At the r²SCAN level, lanthanum vanadite (Imma) shows a net spin moment of 0.00 μB/atom. According to r²SCAN, dimanganese boride (P4/mmm) has a net spin moment of 2.10 μB/atom. At the r²SCAN level, cubic Laves phase yttrium dialuminide shows a net spin moment of 0.00 μB/atom. At the r²SCAN level, KBrF₂ (P4/mmm) shows a net spin moment of 0.00 μB/atom. According to GGA-PBE, CaEu3Pt4 (Pmm2) has a net spin moment of 0.00 μB/atom. When HoN (Fm-3m) is measured, the saturation moment per atom is 4.6 μB (0 K). At the GGA-PBE level, HoN (Fm-3m) (remark: 4f moments left out) shows a net spin moment of 0.00 μB/atom. At the r2SCAN+U+rVV10 level, Na₃Cr₄F₁₂ (R3̄) shows a net spin moment of 0.79 μB/atom. At the r²SCAN level, Li₃Ni₂Ga₃ (Pn3̄m) shows a net spin moment of 0.00 μB/atom. According to r²SCAN, Pd₃Tl₄Pb₂ (P6/mmm) has a net spin moment of 0.00 μB/atom. According to GGA-PBE, Sr₃As₂S (P6̄2m) has a net spin moment of 0.00 μB/atom. At the r2SCAN+rVV10 level, B1 rubidium bromide shows a net spin moment of 0.00 μB/atom. According to r²SCAN, tetracalcium aluminoferrite (P1) has a net spin moment of 0.00 μB/atom. At the r2SCAN+rVV10 level, SrCrC₃I₄ (C2/m) shows a net spin moment of 0.00 μB/atom. At the r²SCAN level, LaMg2PtIn2 (Cmcm) shows a net spin moment of 0.00 μB/atom. According to r2SCAN+U, NaCoF₃ (P2₁/c) has a net spin moment of 0.00 μB/atom. According to r²SCAN, ZrIr₂Cu (Pmmn) has a net spin moment of 0.00 μB/atom. At the r2SCAN+rVV10 level, PdSeS (P2₁) shows a net spin moment of 0.00 μB/atom. According to r²SCAN, GdYF6 (P21/m) (remark: the magnetic order is undecided) has a net spin moment of 0.88 μB/atom. According to r2SCAN+U, Li₂GaMoO₄ (P2/c) has a net spin moment of 0.00 μB/atom. According to r²SCAN, LiSc₂SbTe₂ (P3̄m1) has a net spin moment of 0.00 μB/atom. According to r²SCAN, Na₂MnFeO₄ (P2/c) (remark: the magnetic order is undecided) has a net spin moment of 0.00 μB/atom. At the GGA-PBE level, Cs₃MnFeS₄ (P1) shows a net spin moment of 0.00 μB/atom. At the r2SCAN+rVV10 level, sodium hexabromorhenate (Fm3̄m) shows a net spin moment of 0.00 μB/atom. At the r2SCAN+U level, Li₈V₉O₁₂(AsO₄)₇ (Pm) (remark: the magnetic order is undecided) shows a net spin moment of 0.12 μB/atom. According to r2SCAN+rVV10, CoVMoO₆ (P4₂nm) has a net spin moment of 0.22 μB/atom. At the GGA-PBE level, TbPdIn (P6̄2m) (remark: 4f moments left out) shows a net spin moment of 0.00 μB/atom. According to r²SCAN, ScMnBi₂ (Pmma) has a net spin moment of 1.02 μB/atom. According to r²SCAN, Rb₂LiCuS₂ (P4̄m2) has a net spin moment of 0.00 μB/atom. At the r²SCAN level, Sc3Cu4Sn3 (P3m1) shows a net spin moment of 0.00 μB/atom. At the GGA-PBE level, MgZrAu2 (Fm-3m) shows a net spin moment of 0.00 μB/atom. According to r²SCAN, La₂Mn₂I (P6₃/mmc) has a net spin moment of 0.00 μB/atom. According to r²SCAN, Li₂MgGe (Fm3̄m) has a net spin moment of 0.00 μB/atom.